First-principles data

* SiH2I2 adsorbed on Si-terminated PtSi(011) (b < a < c) precovered with 17.7 Pt nm⁻², lateral cell area: 1.58 nm²: rev-vdW-DF2 (remark: an adsorbed state may be short-lived; it may split as it lands) d(I_ads–Pt_surf), shortest 2.76 Å, d(H_ads–Pt_surf), shortest 1.94 Å, largest I-Si bond length inside the adsorbate 2.55 Å, largest Si-H bond length inside the adsorbate 1.54 Å